Calculated properties

Compound	Space group	System	Method	Remark	Result
amorphous 4:2:3 indium-gallium-zinc oxide	-	O atom (of a hydroxyl; neighbours Ga at 1.97 Å (which has 4 O), Zn at 1.97 Å (4 O), In at 2.33 Å (6 O); H at 0.977 Å; 0.98 Å from the defect) at interstitial H (charge -1; as a hydroxyl; nearest metals Ga at 2.4 Å, Zn at 2.5 Å, Ga at 2.8 Å, Ga at 2.9 Å and In at 3.0 Å)	r2SCAN ΔSCF	a learned potential made the glass; it may ionize in a larger cell; metals trap two of the electrons, and in HSE06 such forms are almost never as stable as charge +1; includes a lasting rearrangement of the glass; without the cell's charged background, about 0.2 eV higher per unit of positive charge	O 1s binding energy relative to the average for oxygen in the defect-free film 1.15 eV
ordered Hf$_{0.5}$Zr$_{0.5}$O$_{2}$	Pc, monoclinic	substitutional Rh on the Hf site (RhHf), polar orthorhombic phase, Hf and Zr in alternate (001) planes, charge -1, atom: O with 1 Hf at 2.02 Å and 2 Zr at 2.02 to 2.14 Å, 2.9 Å from the defect	HSE06 ΔSCF on r2SCAN geometries	such values missed their lab check	O 1s core-level shift relative to the same site in the perfect crystal -0.72 eV; O 1s core-level binding energy shift relative to the average over O sites in the perfect crystal -0.47 eV